With DFT (PBEsol), we obtain for a 2D form of TiMoSe2Te2 an average nearest-neighbor distance ⟨dNN⟩ of 2.593 angstrom, a separation of the outermost nuclei along the surface normal of 3.724 angstrom, a lattice parameter a of 3.445 angstrom, a unit-cell edge length b of 5.954 angstrom and a ⟨dNN⟩ (Ti site, 8-fold coordination) of 2.801 angstrom.

Calculations on a 2D form of WSe2 (tungsten diselenide) (on the lattice of WS2) with DFT (PBEsol) yield an average nearest-neighbor distance ⟨dNN⟩ of 2.504 angstrom, a separation of the outermost nuclei along the surface normal of 3.449 angstrom and a ⟨dNN⟩ (Se site, 3-fold coordination) of 2.504 angstrom.

With DFT (PBEsol), we obtain for TaHfSi2 [P2_1/m, #11] (on the lattice of ZrHfSi2) an average nearest-neighbor distance ⟨dNN⟩ of 2.584 angstrom and a ⟨dNN⟩ (Ta site, 7-fold coordination) of 2.740 angstrom.

With DFT (PBE), we obtain for Na2Au2PbGe [Cm, #8] (+4.5% biaxial strain in the (001) plane, other dimensions held) an average nearest-neighbor distance ⟨dNN⟩ of 2.882 angstrom, a shortest Pb–neighbor distance in the first coordination shell of 2.913 angstrom and a longest Pb–X distance (X = first-shell neighbor) of 3.102 angstrom.

With DFT (PBE), we obtain for InGaAlN3 [P3m1] (-2.25% biaxial strain in the (0001) plane, other dimensions held) an average nearest-neighbor distance ⟨dNN⟩ of 1.944 angstrom, a shortest Ga–neighbor distance in the first coordination shell of 1.957 angstrom and a longest Ga–X distance (X = first-shell neighbor) of 1.971 angstrom.

Calculations on a sheet of SnSe2 with DFT (PBEsol) yield an average nearest-neighbor distance ⟨dNN⟩ of 2.710 angstrom, a separation of the outermost nuclei along the surface normal of 3.177 angstrom, a lattice parameter a of 3.803 angstrom and a ⟨dNN⟩ (Se site, 3-fold coordination) of 2.710 angstrom.

With DFT (PBE), we obtain for ordered W0.25Mo0.75 [R-3m, #166] (+2.4% uniaxial strain along [1-100], other dimensions held) an average nearest-neighbor distance ⟨dNN⟩ of 2.746 angstrom, a shortest W–neighbor distance in the first coordination shell of 2.746 angstrom and a longest W–X distance (X = first-shell neighbor) of 2.802 angstrom.

Calculations on ordered Sc0.8Al0.2N [Immm, #71] (+2.4% biaxial strain in the (010) plane, other dimensions held) with DFT (PBEsol) yield an average nearest-neighbor distance ⟨dNN⟩ of 2.201 angstrom, a shortest N–neighbor distance in the first coordination shell of 2.169 angstrom and a longest N–X distance (X = first-shell neighbor) of 2.299 angstrom.